1. Ca incorporated in a layer of Ga₁₈In₁₈N₃₆ 250 nm thick with a dopant density of 1e17 per cm³: HSE06 with charge correction, band edges from PBE+U corrected to HSE06 trap level above the valence band edge 0.5292 eV